formula	symmetry	system	theory	surface energy γ [J/m^2]
monoclinic dithionitronium hexafluoroarsenate ((NS$_2$)(AsF$_6$))	No. 12	(100)-oriented surface	r2SCAN+rVV10	0.18